DFT results

We ran SCAN+rVV10 on a Ca-on-Rb substitution in RbTe (space group Pbam) (1 out of 16) (remark: doubtful: it includes the strain energy of another functional's geometry) and found that its substitutional energy is 0.15 eV.